DFT results

Ca2AlO4 (I4/mmm, tetragonal) by r2SCAN meta-GGA -> enthalpy of formation -3.0 eV/atom
Li2InGeO3N (Pmn2_1, orthorhombic) by r2SCAN meta-GGA -> electron effective mass m* 0.32 m0
Pd2I3Br (P-1, triclinic) by r2SCAN meta-GGA -> bulk elastic modulus 10 GPa
RuIr2ZnGa2Ge2 (Pnn2, orthorhombic), temperature: 300 by Boltzmann equation in the hybrid HSE06 -> mean fractional phonon linewidth ⟨Γ/ω⟩ at T = 300 K from HSE06 2.3 %, fractional contribution of the wave-like channel to κph at T = 300 K (BTE, HSE06 force constants) 23.42 %
MgSi4N6 (P21/m) by r2SCAN meta-GGA -> enthalpy of formation -1.1 eV/atom
LiBaInS3 (Cmcm, orthorhombic) by r²SCAN with the gap of HSE06, with independent particles -> extinction coefficient k of the film at 193 nm 2.01, thin-film refractive index (n) at λ = 193 nm 2.73
CuTi2O5 (C2/c, monoclinic) by r²SCAN+U, quasi-harmonic to first order -> orientation-averaged CLTE at 300 K calculated with r²SCAN+U 6.9 ppm/°C, mean linear thermal expansion coefficient from 300 to 1000 K calculated with r2SCAN+U 8.3 ppm/°C, average Grüneisen parameter at 300 K (r2SCAN+U) 1.19, r2SCAN+U thermal pressure coefficient at 300 K 3.48 MPa/K
MnCrNbO6 (P312, trigonal) by r2SCAN meta-GGA -> max. atomic moment 2.40 Bohr magnetons, volume magnetization μ0M 0.00 T, min(E_non-FM) − EFM -52 meV per magnetic atom
Ca2Mg(CO3)3 (P212121) by r2SCAN meta-GGA -> net magnetic moment μ 0.0 Bohr magnetons per atom
Mg3CdPo4 (I-42m) by r²SCAN+rVV10 -> bulk elastic modulus 34 GPa
YCl3 (R-3c, rhombohedral), gap: G0W0 by the Bethe-Salpeter equation (on r²SCAN's bands) -> BSE binding energy of the lowest singlet exciton 1.393 eV, splitting between the lowest singlet and the lowest bright exciton 107 meV, energy of the first non-dark singlet exciton relative to the lowest singlet 107 meV, total oscillator strength of the lowest bright exciton 1.13 per nm³, oscillator strength f of the lowest-energy bright exciton, maximized over light polarization 3.4 per nm³, exciton singlet–triplet splitting 203.5 meV
Mg6Cd2SeS7 (P3m1, trigonal), pair: Cd Mg by a learned potential -> ML-potential energy change for the most favourable interchange of two atoms (ML-relaxed cells, not DFT-relaxed) 0.06 eV, energy above the parent crystal of the most favorable other chemical ordering, from a machine-learning interatomic potential in cells optimized by it and not by DFT (smallest cells, or any if clearly below the parent) 4 meV atom⁻¹
Nb2B (Cmcm) by r2SCAN meta-GGA -> calculated electronic band gap 0.0 eV
211 MAX phase Hf2AlC by r2SCAN meta-GGA -> enthalpy of formation -0.8 eV/atom
SiB4O8 (I-4) by r2SCAN meta-GGA -> calculated smallest valence-to-conduction band separation at the same k-point 6.41 eV
Ba4Bi2O (I4mm, tetragonal) by r²SCAN+rVV10 -> net magnetic moment μ 0.0 Bohr magnetons per atom